Simulation summary

Compound	Space group	Case	Method	Remark	Result
vacant N site near the junction of Si3N4 with the (001) surface of Si	-	3.7 Å into the amorphous Si3N4 from interface 1, at a site bonded to 3 Si	HSE	one site in one model; this method missed its lab check	ε(+1/0) − E_VBM, Si 0.60 eV; thermodynamic transition level (+1/0), energy below the conduction band minimum of Si 0.53 eV; E_t − E_v (+1/0), a-Si3N4 2.03 eV; conduction band minimum of amorphous Si3N4 minus the (+1/0) charge transition level 2.42 eV; ε(0/-1) − E_VBM, Si 0.75 eV; thermodynamic transition level (0/-1), energy below the conduction band minimum of Si 0.38 eV
gas-phase EI fragmentation pathway Se(NCO)2 + e⁻ → [Se(NCO)]⁺ + NCO + 2e⁻	-	-	B2GP-PLYP-D3(BJ)//ωB97X-D3(BJ)	not checked against measurements	0 K thermochemical limit for the reaction 11.55 eV
amorphous InGaZnO4 of low density (5.53 g/cm³)	-	O atom (bonded to 2 In, 1 Ga and 1 Zn; 3.73 Å from the defect) (the higher in shift of 2 such) at interstitial H (charge +1; as a hydroxyl; nearest metals Zn at 2.3 Å, Zn at 2.4 Å, In at 2.5 Å, Ga at 2.7 Å and Ga at 3.4 Å)	r²SCAN	not checked against measurements; a learned potential made the glass; without the cell's charged background, about 0.2 eV higher per unit of positive charge; with the core hole its sign may differ	initial-state ΔBE(O 1s) vs. the O mean in the defect-free film 0.36 eV; initial-state O 1s core-level binding energy shift relative to the same atom in the defect-free structure 0.21 eV
an O vacancy with 2 N in place of 2 O beside it near the interface of amorphous HfO2 on amorphous InGa3Zn2O8	-	0.7 Å into the amorphous InGa3Zn2O8 from interface 1	HSE	one site in one model; the defect moves or rebonds away from this site	net spin moment, q = +3 1 Bohr magnetons; largest local magnetic moment by Hirshfeld analysis, on N, charge state +3 0.62 Bohr magnetons
low-cristobalite SiO2(101) with 4.9 single silanol groups per square nanometre	-	reaction Ga-O-H* + Hf(NMe2)4 → Ga-O-Hf(NMe2)3* + HNMe2 (next cycle's ligand exchange; following O-H* + GaMe3 → O-GaMe2* + CH4 and then O-GaMe2* + H2O → O-GaMe(OH)* + CH4 and then O-GaMe(OH)* + H2O → O-Ga(OH)2* + CH4; the grafted Ga is bonded to one O and one OH of the surface), 1.63 nm² cell	RPBE//r2SCAN+rVV10	not checked against measurements	ΔE_rxn from the separated reactants to the separated products, at the most favourable site found -0.75 eV
the gas-phase dissociative ionization e⁻ + TiF4(thf) → TiF4⁺ + THF + 2 e⁻	-	thf: tetrahydrofuran	r2SCAN-D4//ωB97X-D3(BJ)	not checked against measurements	0 K thermochemical limit for the reaction 15.05 eV
reaction Mg(CF3)Cl⁺(g) → MgCl⁺(g) + CF3(g)	-	-	ωB97M-V//ωB97X-D3(BJ)	not checked against measurements	dissociation energy at 0 K 0.53 eV
amorphous HfO2 with 6.7 OH per 100 Å² of surface	-	reaction O-H* + AlMe2(OiPr) → O-AlMe2* + iPrOH (AlMe2(OiPr) = isopropoxodimethylaluminium), 1.19 nm² cell	optB88-vdW//r2SCAN+rVV10	not checked against measurements; one patch of a glass that a learned potential made	reaction energy to the adsorbed products, relative to the separated reactants -2.21 eV; reaction energy including product desorption, relative to the separated reactants -1.57 eV; product desorption energy 0.64 eV
iridium (111) surface with adsorbed C2H4	-	1.03 nm² cell	rev-vdW-DF2	-	work function Φ at 6.8 nm⁻² 4.49 eV; average Bader charge per adsorbate at a coverage of 6.8 nm⁻² -0.20 e
bare Ru(0001) facet	-	reaction N2H4 → NHNH2* + H* (dissociative adsorption), 1.01 nm² cell	transition-state theory on RPBE//r2SCAN+rVV10	r2SCAN+rVV10 missed its lab check on barriers	log10 of the surface reaction rate constant in s⁻¹, starting from the adsorbed state, at 100 °C 3.9; log10 of the surface reaction rate constant in s⁻¹, starting from the adsorbed state, at 200 °C 5.9; log10 of the surface reaction rate constant in s⁻¹, starting from the adsorbed state, at 300 °C 7.2; log10 of the surface reaction rate constant in s⁻¹, starting from the adsorbed state, at 400 °C 8.1
rutile TiO2	P42/mnm	oxygen-site vacancy (V(O)), charge 0, spin 1, about C1 symmetry, nucleus: Ti with 6 O at 1.98 to 2.05 Å, 5.45 Å from the atom with the most spin	HSE	-	Voronoi atomic spin population ρ 0.692 electrons; integrated s spin density inside the atomic PAW sphere 0.006 electrons; p-projected spin magnetization within the atom's PAW sphere 0.006 electrons; d-projected spin magnetization within the atom's PAW sphere 0.676 electrons
CH3NH2 adsorbed on HfN(100) exposing both Hf and N atoms	-	-	optB88-vdW//rev-vdW-DF2	the same calculation in rev-vdW-DF2 missed its lab check; the program warned about an electronic state	adsorption energy, with more negative values meaning stronger binding -1.28 eV; reaction energy to form it from the gases CH4, NH3 and H2 -0.25 eV
clean GaN(10-10) surface	-	reaction AlCl3(g) → AlCl2* + Cl* (dissociative adsorption; AlCl2 goes to the Ga atom and Cl to the N atom) at two bonded surface atoms (bare Ga and bare N), 1.32 nm² cell	transition-state theory on rev-vdW-DF2//r2SCAN+rVV10	r2SCAN+rVV10 missed its lab check on barriers	base-10 logarithm of the per-site rate (s⁻¹, per free site) of barrier crossing from the gas at 1 Torr and 1100 °C -1.3; log10 of the surface reaction rate constant in s⁻¹, starting from the adsorbed state, at 700 °C -6.0; log10 of the surface reaction rate constant in s⁻¹, starting from the adsorbed state, at 900 °C -2.7; log10 of the surface reaction rate constant in s⁻¹, starting from the adsorbed state, at 1100 °C -0.3
B on P's site in free-standing monolayer phosphorene	-	-	rev-vdW-DF2	-	ground-state charge for electron chemical potential at midgap 0.00 e
amorphous SiO2 with one OH group to six Si (modelled as Si36O75H6)	-	reaction Si-OH + HCl → Si-Cl + H2O of one molecule with one Si-OH bond, at one 1.62 Å bond picked as typical, with the attacked Si bonded to 4 O, and the leaving O to 1 H and 1 Si at an angle of 122° to the bond, at the transition state	r2SCAN+rVV10	the glass is a bond-switching model; leaves out any barrier to the bond's final parting	Bader charge on the attacked Si atom 3.23 e; QTAIM charge of the leaving O atom -1.42 e; net Bader charge on the reacting molecule's Cl -0.74 e; net atomic charge of the transferred H from Bader analysis 0.69 e
atomic O adsorbed on bare 4H-SiC(11-20)	-	coverage 0.93 per nm²	ωB97M-V//r2SCAN+rVV10	the same calculation in r2SCAN+rVV10 missed its lab check; a bond of the surface opens	E_ad (negative values indicate attraction to the surface) -5.17 eV; adsorption energy referenced to half a gas-phase O2 molecule -2.49 eV
Mo (110), bare	-	reaction Ru(EtCp)2 → C14H17Ru* + H* (by C-H scission; Ru(EtCp)2 = bis(ethylcyclopentadienyl)ruthenium) at a full inhibitor layer of ethanol (bound by EtOH → C2H5O* + ½ H2; 5.9 per nm²), 1.54 nm² cell, gas at 10 Pa	transition-state theory on r2SCAN+rVV10	not checked against measurements; an unconfirmed saddle; assumes that the H is carried off; with estimated vibrations	log10(net TOF / s⁻¹) at 150 °C, without competing reactions -6.4; log10(net TOF / s⁻¹) at 250 °C, without competing reactions -5.5; log10(net TOF / s⁻¹) at 350 °C, without competing reactions -4.8
AlN(0001) with co-adsorbed H on surrounding sites	-	reaction Al(CH3)3(g) + NH2* → NH(Al(CH3)2)* + CH4(g) (exchange with a surface group; the two bonds swap partners) at a surface Al atom, H on three top atoms in four, a neighbouring Al bears H, 1.00 nm² cell	rev-vdW-DF2//r2SCAN+rVV10	not checked against measurements; the surface rearranged as it relaxed	E_rxn (separated products vs. separated reactants) -1.59 eV
Ge	Fd-3m	in compression along [110], other stresses relaxed	GGA-PBEsol	-	compressive Cauchy stress at a compressive strain of 12% 16.6 GPa; compressive Cauchy stress at a compressive strain of 13.5% 17.4 GPa; compressive Cauchy stress at a compressive strain of 14% 17.4 GPa; compressive Cauchy stress at a compressive strain of 14.5% 17.2 GPa; compressive Cauchy stress at a compressive strain of 15% 15.6 GPa; compressive Cauchy stress at a compressive strain of 16% 12.0 GPa
the gas-phase dissociative ionization e⁻ + Ga(SiCl3)Cl2 → Ga(SiCl3)Cl + Cl⁺ + 2 e⁻	-	-	r2SCAN-D4//ωB97X-D3(BJ)	not checked against measurements	0 K thermochemical limit for the reaction 17.18 eV
reaction Rh(C2H4)2(Cp)* → Rh(cyclo[CCHCHCHCH])(C2H4)2* + H* on Rh(211)	-	-	r2SCAN+rVV10//rev-vdW-DF2	the same calculation in rev-vdW-DF2 missed its lab check; the barrier may be far too high, as the path may not begin at the reactant's lowest pose; only an estimate, as no saddle converged; the slab's lower magnetic state isn't used	activation energy from the adsorbed reactant 0.46 eV; E_a,app (from the gas-phase reactant) -3.04 eV
beta-Ga2O3	C2/m	nitrogen–nitrogen defect pair (N(O)–N(O)), charge +1, spin 1/2, on the O site with 3 Ga at a mean 1.87 Å and the O site with 3 Ga at a mean 1.87 Å, about C2h symmetry, nucleus: Ga with 5 O at 1.90 to 2.08 Å and 1 N at 2.30 Å, 2.3 Å from the atom with the most spin, mean of 2 alike	DD-PBE0 on HSE06 geometries	this charge is never the stable one; the isotropic part lacks core polarization	A_iso(⁶⁹Ga) 66.2 MHz; dipolar hyperfine coupling T(⁶⁹Ga) (A∥ = A_iso + 2T) 11.1 MHz
unpassivated NiO(100) surface	-	etch step HCl(g) → Cl (on 1 Ni) + H (on 1 O) (HCl splitting its H-Cl bond, starting over Ni and O), 1.38 nm² cell	ωB97M-V//r2SCAN+rVV10	not checked against measurements; no Hubbard U	reaction energy from the separated reactants to the product -1.20 eV
H_ad on the (110) face of Nb	-	1.6 H atoms/nm², most stable site	rev-vdW-DF2	-	max. host atom displacement 0.05 Å; host-lattice distortion energy E_dist 0.03 eV